Calculated properties

Cd6Si2As5Cl5 [C2, no. 5]
functional: r2SCAN+rVV10
atomic volume: 25.0 A^3/atom